- BiSb3As4Se4 [Cm, monoclinic]: rev-vdW-DF2 (remark: doubtful: the cell and its end members may not have kept one structure) excess enthalpy over a mechanical mixture of C2/m BiAsSe and C2/m SbAsSe 1.635 meV atom⁻¹
- BiSbAs2Se2 [C2/m, monoclinic]: r2SCAN0 (remark: doubtful: it includes the strain energy of another functional's geometry) excess enthalpy over a mechanical mixture of C2/m BiAsSe and C2/m SbAsSe 1.860 meV atom⁻¹
- Bi3SbAs4Se4 [Cm, monoclinic]: r2SCAN0 (remark: doubtful: it includes the strain energy of another functional's geometry) excess enthalpy over a mechanical mixture of C2/m BiAsSe and C2/m SbAsSe 1.485 meV atom⁻¹